First-principles data

We ran HSE06+D3(BJ) on a two-dimensional structure of LuHCl (#166) (N = 2 layers) and found that its DOS within ~0.2 eV of EF is 0.112 states/eV per atom.
We ran WC on the (100) surface of ScPt2Zn (I-4m2) (3.8 Å film) and found that its DOS within ~0.2 eV of EF is 0.496 states/eV per atom.
We ran BEEF-vdW on the (101) facet of Ti2WGe2 (#127) (12.3 Å thick film) and found that its DOS within ~0.2 eV of EF is 0.633 states/eV per atom.
We ran DFT-HSE06 on the (100) facet of EuGa2Al2 (#139) (8.4 Å thick film) (remark: doubtful) and found that its DOS within ~0.2 eV of EF is 0.210 states/eV per atom.
When the (11-20) surface of La2PTe (R3m) (4.2 Å film) is calculated with DFT-HSE06, the DOS within ~0.2 eV of EF is 0.576 states/eV per atom.
When the (010) facet of Mg4La2IrRh (#38) (4.1 Å thick film) is calculated with HSE12s (remark: doubtful), the DOS within ~0.2 eV of EF is 0.530 states/eV per atom.
We ran r2SCAN+rVV10 on the (101) facet of Mg4Sc5Rh (#123) (9.6 Å thick film) (remark: doubtful) and found that its DOS within ~0.2 eV of EF is 1.228 states/eV per atom.
When the (110) facet of Ba4PtAg2 (#12) (4.5 Å thick film) is calculated with SG4, the DOS within ~0.2 eV of EF is 0.835 states/eV per atom.